DFT results

crystal  space group  case  functional  remark  result
Al₃Ni₂  #164  Ru solute, rich limits from the elemental reference phases or the onset of spontaneous vacancy formation, neglecting secondary compound phases  PBEsol on r2SCAN geometries  the same calculation in r2SCAN missed its lab check; this route is in doubt  Q (V_Ni mechanism, equilibrium, Ni-rich, from the most stable site) 4.57 eV; activation energy for Al-vacancy-mediated diffusion at equilibrium under Ni-rich conditions, referenced to the most stable site 3.49 eV; activation energy for Ni-vacancy-mediated diffusion at equilibrium under Al-rich conditions, referenced to the most stable site 3.01 eV; Q (V_Al mechanism, equilibrium, Al-rich, from the most stable site) 7.11 eV
Ni₃Si  #221  Nb solute, rich limits from the elemental reference phases or the onset of spontaneous vacancy formation, neglecting secondary compound phases  RPBE on r2SCAN geometries  the same calculation in r2SCAN missed its lab check; this route is in doubt  Q (V_Ni mechanism, equilibrium, Ni-rich, from the most stable site) 3.77 eV; activation energy for Ni-vacancy-mediated diffusion at equilibrium under Si-rich conditions, referenced to the most stable site 1.40 eV